Computed values

(010) In1 La1 O3 surface (space group P2₁/m), 6.1 Å film by r2SCAN+SOC => electron affinity 2.38 eV
(010) Cd2 Hg1 Te3 surface (space group Cmc2₁), 11.9 Å film by r2SCAN => electron affinity 4.08 eV
(111) F6 Pd1 Rb2 surface (space group Fm3̄m), 9.9 Å film by rev-vdW-DF2 => electron affinity 4.39 eV
MgBiS2Br (space group C2/m), (100) surface, 18.9 Å film by rMS-RPBEl => electron affinity 3.73 eV
(101̄1) As2 Mg2 Sr1 surface (space group P3̄m1), 6.8 Å film by LDA => electron affinity 2.30 eV
HfZr2SiC4 (space group P3m1), (11-20) surface, 8.6 Å film by HSE06 => electron affinity 2.29 eV
InVO4, (001) film, about 7 Å thick by LDA => electron affinity 5.10 eV
(001) Ca3 N3 V1 surface (space group Cmcm), 5.0 Å film by r2SCAN => electron affinity 1.88 eV
(100) Cl1 I1 Rb1 surface (space group P1̄), 18.3 Å film by PBEsol => electron affinity 3.36 eV
(010) As3 Ga2 In3 Sb2 surface (space group Imm2), 8.7 Å film by r2SCAN+D3(BJ) => electron affinity 4.08 eV
As2O3 (space group C2), sheet, 4 layers by rVV10 => electron affinity 2.74 eV
(112̄0) As1 Ca2 Cu2 Sb1 surface (space group P6̄m2), 8.6 Å film by HSEsol (remark: doubtful: this k-mesh is coarse for a metal) => electron affinity 3.02 eV
TiSiO4 (space group P-421m), (001) surface, 11.4 Å film by TASK => electron affinity 2.55 eV
Br2 Nb1 Se2 (space group C2/m), 2D form, 2 layers by rVV10 => electron affinity 4.43 eV
Sr3SiCl2 (space group Immm), (010) surface, 13.2 Å film by PBEsol => electron affinity 1.59 eV
C₃NH₅Br (space group P1̄), 2D form, 1 layer by HLE17 => electron affinity 4.20 eV
SrYSe2F (space group P4/nmm), (100) surface, 6.1 Å film by PBEsol => electron affinity 4.84 eV
BiSbSeTe2 (space group R3m), sheet, 2 layers by rSCAN (remark: doubtful) => electron affinity 4.36 eV
In5P3Sb2 (space group C2), (100) surface, 9.7 Å film by HISS+SOC => electron affinity 3.23 eV
(001) As1 Na1 S2 surface (space group C2/c), 5.5 Å film by HSE06 => electron affinity 3.69 eV
CaHgBr2 (space group R-3m), (11-20) surface, 4.1 Å film by HSE06 => electron affinity 2.22 eV
(001) Ga1 O3 Sc1 surface (space group C2/c), 5.3 Å film by HISS => electron affinity 2.51 eV
ScBiO3 (space group P21/c), (010) surface, 11.1 Å film by PBEsol => electron affinity 3.58 eV
SrSeO4 (space group P21/c), (001) surface, 6.9 Å film by HSE12s => electron affinity 2.77 eV